formula, space group, method, lattice constant a [Å], lattice constant c [Å], density [g/cm³], mean distance to the nearest neighbour [Å], mean distance from Sn to its 9 nearest neighbours [Å]
SnNbZr, I4/mmm, DFT (r2SCAN), 4.061, 15.48, 7.878, 2.902, 2.934